Calculated properties

Compound; Space group; Case; Functional; Remark; Result
NbSi2 (niobium disilicide); P6222; free-standing (10-11) slab, 1.13 nm thick,, atomic layers: 29, termination: Si on both faces, as-cut spacing to next Si layer: 0.67 Å, temperature: 300 K, transport direction: [1-210], projection: atomic spheres; DFT (r2SCAN); partly reconstructed from the ideal cut; "share of the ballistic conductance (layer 1 from the top, Si) 0.8 %; share of the ballistic conductance (layer 2 from the top, Si) 2.0 %; share of the ballistic conductance (layer 3 from the top, Si) 1.0 %; share of the ballistic conductance (layer 4 from the top, Si) 0.7 %; share of the ballistic conductance (layer 5 from the top, Nb) 6.9 %; share of the ballistic conductance (layer 6 from the top, Nb) 10.5 %"
Al3Os2; I4/mmm; free-standing (101) slab, 3.09 nm thick,, atomic layers: 51, termination: Al on both faces, as-cut spacing to next Al layer: 0.59 Å, temperature: 300 K, transport direction: [010], projection: atomic spheres; DFT (r2SCAN); "magnetic here, unlike the bulk, perhaps spuriously; functionals differ widely on its moments"; "share of the ballistic conductance (layer 43 from the top, Os) 4.0 %; share of the ballistic conductance (layer 44 from the top, Os) 4.3 %; share of the ballistic conductance (layer 45 from the top, Al) 0.4 %; share of the ballistic conductance (layer 46 from the top, Al) 0.2 %; share of the ballistic conductance (layer 47 from the top, Al) 0.4 %; share of the ballistic conductance (layer 48 from the top, Os) 3.1 %"
Al3Sc (scandium trialuminide); Pm-3m; freestanding [111]-oriented nanowire, 2.15 nm in diameter,, longitudinal transport at 300 K, one 151-atom Al113Sc38 unit per period, from projections onto atom-centered spheres; DFT (r2SCAN); the k-mesh may miscount a channel; share of the ballistic conductance (on the undercoordinated atoms) 51.0 %
TiSi2 (titanium disilicide); Fddd; free-standing (111) slab, 0.87 nm thick,, a the shortest and c the longest lattice parameter, 14-atomic-layer film, Si-terminated top and bottom by a cut 0.28 Å above the next Si layer, F coverage of 4.4 atoms/nm² as an ordered layer on the top face, temperature 300 K, transport direction [1-10], partitioned by atomic-sphere projection; DFT (r2SCAN); -; "share of the ballistic conductance (on the adsorbed F) 0.5 %; share of the ballistic conductance (layer 1 from the top, Si) 2.2 %; share of the ballistic conductance (layer 2 from the top, Si) 1.9 %; share of the ballistic conductance (layer 3 from the top, Si) 2.4 %; share of the ballistic conductance (layer 4 from the top, Ti) 17.5 %; share of the ballistic conductance (layer 5 from the top, Ti) 14.9 %"
PtAl; P213; free-standing 2.1 nm diameter [100] nanowire, 116 atoms per repeat, as Al58Pt58, 300 K, current along the wire, by projection on atomic spheres; DFT (r2SCAN); the k-mesh may miscount a channel; share of the ballistic conductance (on the undercoordinated atoms) 49.0 %
Pd2Si (dipalladium silicide); P-62m; free-standing (0001) slab, 1.25 nm thick,, 7 atomic layers thick, each surface Pd/Si-terminated and cut 1.75 Å above the underlying Pd/Si layer, T = 300 K, current in the [11-20] direction, atomic-sphere projection; DFT (r2SCAN); -; "share of the ballistic conductance (layer 1 from the top, Pd/Si) 15.9 %; share of the ballistic conductance (layer 2 from the top, Pd/Si) 13.1 %; share of the ballistic conductance (layer 3 from the top, Pd/Si) 15.3 %; share of the ballistic conductance (layer 4 from the top, Pd/Si) 11.5 %; share of the ballistic conductance (layer 5 from the top, Pd/Si) 15.3 %; share of the ballistic conductance (layer 6 from the top, Pd/Si) 13.0 %"
NbAs (niobium monoarsenide); I41md; free-standing (112) slab, 1.13 nm thick,, thickness: 10 atomic layers, non-equivalent faces, top termination: Nb, top-side adsorbate: N (ordered, 3.2 atoms/nm²), T = 300 K, J ∥ [1-10], projection: atomic spheres; DFT (r2SCAN); "magnetic here, unlike the bulk, perhaps spuriously; functionals differ widely on its moments; very sensitive to the Fermi level"; "share of the ballistic conductance (on the adsorbed N) 1.6 %; share of the ballistic conductance (layer 1 from the top, Nb) 19.3 %; share of the ballistic conductance (layer 2 from the top, As) 3.2 %; share of the ballistic conductance (layer 3 from the top, Nb) 16.5 %; share of the ballistic conductance (layer 4 from the top, As) 2.1 %; share of the ballistic conductance (layer 5 from the top, Nb) 11.9 %"
Al3Pd2; P-3m1; freestanding [2-1-10]-oriented nanowire, 1.2 nm in diameter,, longitudinal transport at 300 K, one 30-atom Al18Pd12 unit per period, from projections onto atom-centered spheres; DFT (r2SCAN); -; share of the ballistic conductance (on the undercoordinated atoms) 71.0 %
Re (rhenium); P63/mmc; free-standing (10-10) slab, 0.48 nm thick,, 4-atomic-layer slab, both surfaces Re-terminated and cut 0.80 Å above the next layer, T = 300 K, transport along [1-210], projected onto atomic spheres; DFT (r2SCAN); -; "share of the ballistic conductance (layer 1 from the top) 30.1 %; share of the ballistic conductance (layer 2 from the top) 19.9 %"
Al3Hf; I4/mmm; free-standing (101) slab, 0.81 nm thick,, D0_22, 9-layer slab, both surfaces Al-terminated, cleavage plane 0.90 Å above the next Al plane, T = 300 K, transport along [010], atomic-sphere projection; DFT (r2SCAN); partly reconstructed from the ideal cut; "share of the ballistic conductance (layer 1 from the top, Al) 5.5 %; share of the ballistic conductance (layer 2 from the top, Al) 3.2 %; share of the ballistic conductance (layer 3 from the top, Hf) 36.4 %; share of the ballistic conductance (layer 4 from the top, Al) 2.8 %; share of the ballistic conductance (layer 5 from the top, Al) 4.3 %"
NbP (niobium monophosphide); I41md; free-standing (112) slab, 1.09 nm thick,, thickness: 10 atomic layers, non-equivalent faces, top termination: Nb, top-side adsorbate: H (ordered, 3.4 atoms/nm²), T = 300 K, J ∥ [1-10], projection: atomic spheres; DFT (r2SCAN); "magnetic here, unlike the bulk, perhaps spuriously; functionals differ widely on its moments"; "share of the ballistic conductance (layer 6 from the top, P) 0.6 %; share of the ballistic conductance (layer 7 from the top, Nb) 9.7 %; share of the ballistic conductance (layer 8 from the top, P) 0.6 %; share of the ballistic conductance (layer 9 from the top, Nb) 27.3 %; share of the ballistic conductance (layer 10 from the top, P) 1.6 %"
HfSi2 (hafnium disilicide); Cmcm; free-standing (110) slab, 0.83 nm thick,, atomic layers: 14, termination: Si on both faces, as-cut spacing to next Si layer: 0.38 Å, temperature: 300 K, transport direction: [001], projection: atomic spheres; DFT (r2SCAN); -; share of the ballistic conductance (layer 7 from the top, Si) 1.6 %
Rh; Fm-3m; free-standing 1.21 nm thick (110) film, 9 atomic layers, with 9.8 F atoms/nm² adsorbed in an ordered layer on the top face, 300 K, current along [1-10], by projection on atomic spheres; DFT (r2SCAN); "magnetic here, unlike the bulk, perhaps spuriously; functionals differ widely on its moments"; "share of the ballistic conductance (layer 6 from the top) 10.8 %; share of the ballistic conductance (layer 7 from the top) 10.4 %; share of the ballistic conductance (layer 8 from the top) 10.8 %; share of the ballistic conductance (layer 9 from the top) 11.2 %"
Al3Cu2; P-3m1; freestanding [0001]-oriented nanowire, 1.22 nm in diameter,, longitudinal transport at 300 K, one 40-atom Al24Cu16 unit per period, from projections onto atom-centered spheres; DFT (r2SCAN); -; share of the ballistic conductance (on the undercoordinated atoms) 63.0 %